First-principles data

DD-PBE0 on HSE06 geometries gives a magnesium substitutional (Mg_Ge) in germanium (Ge) (at the measured lattice, charge -1, spin 1/2, about Cs symmetry, nucleus: Ge with 4 Ge at 2.45 Å, 3.89 Å from the atom with the most spin) (remark: not fully relaxed; probably depends on the cell's size; sensitive to the k-mesh; the isotropic part lacks core polarization) a ⁷³Ge Fermi contact hyperfine interaction of -2.28 MHz and a ⁷³Ge dipolar hyperfine constant T (A∥ = a_iso + 2T) of -1.56 MHz.